Computed values

* Hf2Mo4CN5 (C2), neutral Mo_Hf, 36-atom supercell, referenced to the pure elements: r2SCAN+SOC (remark: doubtful: it includes the strain energy of another functional's geometry) E_form 1.68 eV
* Zr6PtGe2 (P31m), neutral Pt_Zr (4-fold site), 27-site supercell: HSE D(E) averaged from about 0.4 eV below to about 0.4 eV above E_F 0.648 states/eV per atom
* MgCd3Zn2Se6 (P3m1), neutral Zn_Cd (site 1 of 3), 48-atom supercell, referenced to the pure elements: r²SCAN E_form -0.16 eV
* ZrTiPdIn (110) surface (P4mm), d_slab = 10.6 Å: MGGAC electron work function 4.14 eV
* lanthanum antimonide, thin film exposing the (110) face, ca. 15 Å thick, outermost lanthanum exchanged for gadolinium: r²SCAN calculated bandgap energy 0.00 eV
* LaInAl (P31m), Sn_In, substituted fraction x = 1/9: vdW-DF2 (remark: doubtful: it includes the strain energy of another functional's geometry) substitution energy E_sub -0.13 eV
* SnPd7Te8 (P2/m), middle pair: GGA-PBEsol D(E) averaged from about 0.4 eV below to about 0.4 eV above E_F 0.525 states/eV per atom
* ZrNi2Si2 (I4/mmm), Cd_Zr, substituted fraction x = 1/5: HSE D(E) averaged from about 0.4 eV below to about 0.4 eV above E_F 0.340 states/eV per atom
* Ta2Nb4C3 (Cm): PBEsol+DMFT long-time d-shell moment in the paramagnet (maximum over sites) 0.041 μB, largest instantaneous d-electron local moment 1.682 μB
* CsPb2F5 (I4/mmm), neutral O_i, 32-site supercell: HSE maximum atomic displacement in the host lattice 1.511 Å
* scheelite-type potassium pertechnetate (001) surface, d_slab = 6.3 Å: SevenNet-l3i5 (machine-learned potential) specific surface energy 0.15 J m⁻²
* Sn2GeSi (Ama2), (010) surface, 12.1 Å film, hydrogen-capped: GGA-PBEsol (remark: doubtful: the gap is so narrow that the bands may be crossed or inverted) calculated E_g (direct) 0.052 eV
* Mn2Fe3Al4 (P-3m1), (10-10) surface, 3.5 Å film: GGA-PBEsol electron work function 4.08 eV
* NbPd (100) surface (C2/m), d_slab = 9.1 Å: r2SCAN+SOC specific surface energy 1.96 J m⁻²
* Al2PSb (R3m), (11-20) surface, 10.3 Å film: HSEsol calculated bandgap energy 1.00 eV
* VFeGa, thin film exposing the (110) face, thickness t ≈ 10 Å: HSE electron work function 4.60 eV
* Mg6RhAg2 (P-3m1): GGA-PBEsol cell volume per atom 18.1 Å3/atom
* In3Al4P6As (Cm), neutral v_P (site 1 of 6), 42-site supercell: r²SCAN calculated width of the largest electronic gap close to E_F 1.244 eV, calculated highest occupied to lowest unoccupied eigenvalue gap 0.000 eV
* NiB4 (R-3m), (11-20) surface, 5.8 Å film: GGA-PBEsol electron work function 5.27 eV
* MnFe2F8 (101) surface (I-42m), d_slab = 13.0 Å: r²SCAN (remark: not the ground state) specific surface energy 0.58 J m⁻²
* CsCrSe2 (R3m): PBEsol+U largest on-site spin moment 3.335 μB
* LaAg3In2 (10-10) surface (P63/mmc), d_slab = 4.1 Å: GGA-PBEsol electron work function 3.97 eV
* ordered CdSe0.75Te0.25 (11-20) surface (R3m), d_slab = 4.4 Å: GGA-PBEsol E_vac − E_CBM 3.72 eV
* AgGa4Al3 (C2/m), (010) surface, 4.3 Å film: r2SCAN+SOC (remark: doubtful: it includes the strain energy of another functional's geometry) specific surface energy 0.75 J m⁻²
* Na2YInI6 (R3), neutral v_Na (site 1 of 2), 30-atom supercell, referenced to the pure elements: GGA-PBEsol E_form 2.65 eV
* NbMoSe4 (Pmma): r2SCAN+rVV10 cell volume per atom 21.4 Å3/atom
* Cd3AsCl2Br (Pm), neutral Cl_i, 28-atom supercell, referenced to the pure elements: GGA-PBEsol (remark: doubtful) E_form -0.61 eV
* Ta4TiC5 (R-3m), P_C (site 2 of 3), substituted fraction x = 1/20: HSE substitution energy E_sub 2.12 eV
* Pt2Ni2Cu5Al (100) surface (C2), d_slab = 8.4 Å: r2SCAN+rVV10 D(E) averaged from about 0.2 eV below to about 0.2 eV above E_F 0.549 states/eV per atom
* double perovskite Ca2FeOsO6, Ta_Os, substituted fraction x = 1/4: GGA-PBEsol (remark: doubtful) a-axis lattice constant 5.342 Å, unit cell dimension b 5.520 Å, cell length c 9.306 Å, average of the 6 shortest interatomic distances from the doping site 1.976 Å, relative change in volume per atom 0.955 %
* W3B2 (P4/mbm), neutral B vacancy, 30-atom cell, W-rich: r2SCAN+SOC E_form 0.31 eV
* FeSnPb2O6 (R3): r2SCAN+rVV10 D(E) averaged from about 0.4 eV below to about 0.4 eV above E_F 0.214 states/eV per atom, degree of spin polarisation around E_F 98.80 %, largest on-site spin moment 3.459 μB